r2SCAN meta-GGA gives Au2HfSSe2 (C2/m) an avg. NN distance at the Au site (7 neighbors) of 2.861 Å.
revTPSS predicts that Ba3Ga3Si2SbO14 (P321) has a m$_e$* of 0.42 m_e.
MS0 gives C4H6Cl10Ge4 (P-1) a m$_e$* of 1.96 m_e.
HSE06 hybrid DFT predicts that hexagonal La$_6$InGe$_2$ (P$\bar{6}$2m, #189) has an enthalpy of formation of -0.63 eV/atom.